Within DD-RSH-CAM, a Br_O center in tetragonal HfO2 (remark: this charge state isn't settled) is found to have a r_min(Br–Hf), charge state q = -2 of 2.51 Å and a Br displacement from the ideal lattice site, charge state -2 of 0.45 Å.